* MnInZrF9 (P3m1): r²SCAN volume 17.6 Å³ per atom
* CoCs2O3 (P2_1/m): r2SCAN+U formation energy -1.37 eV per atom
* O7Si2SrTi (Cmcm): r²SCAN formation energy -3.22 eV per atom
* Na2O4SrTi (I-4): r2SCANh calculated least direct gap 4.98 eV, density 3.12 g/cm³, energy above competing phases 94 meV/atom
* ZrCuGe2 (P4/nmm): r²SCAN bulk modulus 126 GPa
* sodium hexathiohypodiphosphate (C2/m): r²SCAN density 2.11 g/cm³, energy above competing phases -51 meV/atom, cohesive energy 3.41 eV/atom
* Ba2CrO6W (Fm-3m): r²SCAN density 7.87 g/cm³, cohesive energy 6.04 eV/atom, states at Fermi level 0.174 per eV per atom
* UCo (I213): r²SCAN shear modulus 71 GPa, Young's modulus 193 GPa
* CdLi3 (Pm-3m): r²SCAN formation energy -0.15 eV per atom
* CdLa3NaO6 (R-3c), compare: mixture: RPBE against the same mixture energy in RPBE above the mixture of its competing phases 67 meV per atom
* BMg2O5Sc (Cm): r²SCAN formation energy -3.14 eV per atom
* Cu2KS4Ta (Ama2): HSE calculated band gap 3.04 eV